We ran HSE06 on Zn on Hf's site near the interface of amorphous HfO2 on amorphous InGaZn4O7 (1.0 Å into the amorphous HfO2 from interface 2, at a site bonded to 7 O) (remark: one site in one model; involves a charge at which the stack's own anions bond to each other; not converged with the cell's size; this method missed its lab check) and found that its effective U for charge state -1 is -0.84 eV.